Calculated properties

r2SCAN+rVV10 gives the band of the O-H stretch of weakly hydrogen-bonded OH bonded to Si (4 modes per cell) at the reacting site before the step O-MoOCl3* + H → O-MoOCl2* + HCl (earlier: MoOCl4 binds at O-H and loses Cl as HCl) on hydroxylated α-cristobalite SiO2(101) (single silanols, 4.9 OH/nm²) (1.6 nm² cell) (remark: such values missed their lab check in r2SCAN+rVV10; rough for a hydrogen-bonded group) an anharmonic wavenumber (Morse estimate) of 3564 cm-1.